First-principles data

slab model of the tetragonal Hf₀.₅Zr₀.₅O₂ (101) surface (P42/nmc, free-standing, 5 cation layers), indices based on a 3.6 × 3.6 × 5.2 Å unit cell, alternating Hf/Zr layers, 1 substitution(s) of 2 Cl for one O per 45 Å² on each side | one-shot HSE06 on r2SCAN+rVV10 orbitals and geometries (remark: not checked against measurements; the k-mesh can miss a band edge) | EA (bulk band edge, mean of both faces): 3.40 eV
free-standing (001) slab of polar orthorhombic (Pca21) HfO₂ with 4 cation layers, polar axis along c, 2 H₂O adsorbed on each surface per 26 Å² cell | one-shot HSE06 on r2SCAN+rVV10 orbitals and geometries (remark: not checked against measurements; it may have no barrier to the lower form; sensitive to the arrangement of H; only metastable; the k-mesh can miss a band edge) | depth of the bulk conduction band minimum below the vacuum level of the positive polar face: -0.94 eV | E_vac − E_CBM(bulk) at the negative polar face: -0.22 eV
slab model of the tetragonal ZrO₂ (001) surface (P42/nmc, free-standing, 6 cation layers), reference cell for hkl: 3.6 × 3.6 × 5.2 Å, O → NH substitutions per face: 2 per 26 Å² | r2SCAN+rVV10 (remark: not checked against measurements; sensitive to the arrangement of H; the k-mesh can miss a band edge) | EA (bulk band edge, mean of both faces): 1.58 eV